{"compound": "zinc blende InAs", "system": "Nb on the In site (NbIn), charge state +1, 1 unpaired electron", "method": "HSE06", "remark": "from a small supercell, whose images affect the defect strongly", "smallest eigenvalue of the on-site force-constant matrix of Nb [eV/Å²]": 12.4, "middle eigenvalue of the on-site force-constant matrix of Nb [eV/Å²]": 12.4, "on-site force constant of Nb along the stiffest direction [eV/Å²]": 14.2}